{"formula": "Au2CmBr5", "sg": "P-1", "xc": "r²SCAN+rVV10", "largest atomic moment [μB]": 6.76, "magnetisation [T]": 0.00, "lead of parallel spins over the best other order [meV per magnetic atom]": -2}
{"formula": "RuO2", "sg": "P42/mnm", "xc": "r²SCAN", "largest atomic moment [μB]": 0.75, "magnetisation [T]": 0.00, "size of the spin polarisation at Fermi level [%]": 0.00, "lead of parallel spins over the best other order [meV per magnetic atom]": -30}
{"formula": "Ti3Cu2Al", "sg": "Fd-3m", "xc": "r²SCAN", "largest atomic moment [μB]": 0.69, "magnetisation [T]": 0.38, "size of the spin polarisation at Fermi level [%]": 47, "lead of parallel spins over the best other order [meV per magnetic atom]": 13.5}
{"formula": "BaY2Mg2C3", "sg": "P-1", "xc": "r²SCAN", "remark": "the magnetic order is undecided", "largest atomic moment [μB]": 0.05, "magnetisation [T]": 0.01, "size of the spin polarisation at Fermi level [%]": 1}
{"formula": "Co6InN3", "sg": "P4/nmm", "xc": "r²SCAN", "remark": "the magnetic order is undecided", "largest atomic moment [μB]": 2.10, "magnetisation [T]": 0.76, "size of the spin polarisation at Fermi level [%]": 52, "lead of parallel spins over the best other order [meV per magnetic atom]": 0.0}
{"formula": "Mn3CrO2F4", "sg": "Ibca", "xc": "r²SCAN+U", "largest atomic moment [μB]": 4.18, "magnetisation [T]": 0.09, "lead of parallel spins over the best other order [meV per magnetic atom]": -41.9}
{"formula": "GeRuTeO7", "sg": "C2", "xc": "r²SCAN+rVV10", "largest atomic moment [μB]": 0.96, "magnetisation [T]": 0.00}
{"formula": "Mg3VN2Se2", "sg": "P21/m", "xc": "r²SCAN+rVV10", "largest atomic moment [μB]": 0.54, "magnetisation [T]": 0.00}
{"formula": "SrGe2VO6", "sg": "C2/c", "xc": "r²SCAN+U", "largest atomic moment [μB]": 2.25, "magnetisation [T]": 0.00, "lead of parallel spins over the best other order [meV per magnetic atom]": -31}
{"formula": "CrAu5", "sg": "C2/m", "xc": "r²SCAN", "largest atomic moment [μB]": 3.81, "magnetisation [T]": 0.00, "size of the spin polarisation at Fermi level [%]": 0.00, "lead of parallel spins over the best other order [meV per magnetic atom]": -61.7}
{"formula": "FeTiSnO6", "sg": "P-421m", "xc": "r²SCAN+U+rVV10", "remark": "the magnetic order is undecided", "largest atomic moment [μB]": 3.39, "magnetisation [T]": 0.00, "lead of parallel spins over the best other order [meV per magnetic atom]": -55}
{"formula": "VSBr", "sg": "Pmmn", "xc": "r²SCAN+rVV10", "largest atomic moment [μB]": 1.78, "magnetisation [T]": 0.35}
{"formula": "Mn2NbGa", "sg": "Fm-3m", "xc": "r²SCAN+rVV10", "largest atomic moment [μB]": 3.37, "magnetisation [T]": 1.08, "size of the spin polarisation at Fermi level [%]": 5, "lead of parallel spins over the best other order [meV per magnetic atom]": 91}
{"formula": "CoAlB", "sg": "C2/m", "xc": "r²SCAN", "largest atomic moment [μB]": 0.67, "magnetisation [T]": 0.15, "size of the spin polarisation at Fermi level [%]": 42, "lead of parallel spins over the best other order [meV per magnetic atom]": 5}
{"formula": "Au2RuO6", "sg": "C2/m", "xc": "r²SCAN", "largest atomic moment [μB]": 1.01, "magnetisation [T]": 0.00, "lead of parallel spins over the best other order [meV per magnetic atom]": -43}
{"formula": "Zn3CoTaN4", "sg": "Pm", "xc": "r²SCAN", "remark": "the magnetic order is undecided", "largest atomic moment [μB]": 1.85, "magnetisation [T]": 0.20, "size of the spin polarisation at Fermi level [%]": 100, "lead of parallel spins over the best other order [meV per magnetic atom]": 0.0}
{"formula": "FeSbO4", "sg": "Cmmm", "xc": "r²SCAN+U+rVV10", "largest atomic moment [μB]": 4.03, "magnetisation [T]": 0.00, "lead of parallel spins over the best other order [meV per magnetic atom]": -31.3}
{"formula": "CoTaO4", "sg": "P21/c", "xc": "r²SCAN+U+rVV10", "largest atomic moment [μB]": 2.97, "magnetisation [T]": 0.00, "lead of parallel spins over the best other order [meV per magnetic atom]": -86.9}
{"formula": "Ba2SrFeN3", "sg": "C2/m", "xc": "r²SCAN", "largest atomic moment [μB]": 3.17, "magnetisation [T]": 0.00, "lead of parallel spins over the best other order [meV per magnetic atom]": -350}
{"formula": "Fe11O16", "sg": "P63mc", "xc": "r²SCAN+U", "largest atomic moment [μB]": 3.91, "magnetisation [T]": 0.56, "lead of parallel spins over the best other order [meV per magnetic atom]": -218}
{"formula": "TiMo2Mn2Ru4Zn2Sb", "sg": "I4/mmm", "xc": "r²SCAN", "largest atomic moment [μB]": 2.94, "magnetisation [T]": 0.00, "size of the spin polarisation at Fermi level [%]": 0.00, "lead of parallel spins over the best other order [meV per magnetic atom]": -6.3}
{"formula": "VPdSb2", "sg": "P-3m1", "xc": "r²SCAN+rVV10", "largest atomic moment [μB]": 2.21, "magnetisation [T]": 0.00, "size of the spin polarisation at Fermi level [%]": 0.00, "lead of parallel spins over the best other order [meV per magnetic atom]": -34}
{"formula": "Cu5Co4Se8", "sg": "P-4m2", "xc": "r²SCAN", "largest atomic moment [μB]": 2.24, "magnetisation [T]": 0.10, "size of the spin polarisation at Fermi level [%]": 26, "lead of parallel spins over the best other order [meV per magnetic atom]": -138.6}
{"formula": "ZnCrTiSe3S", "sg": "Cmcm", "xc": "r²SCAN+rVV10", "largest atomic moment [μB]": 2.90, "magnetisation [T]": 0.29, "lead of parallel spins over the best other order [meV per magnetic atom]": 3}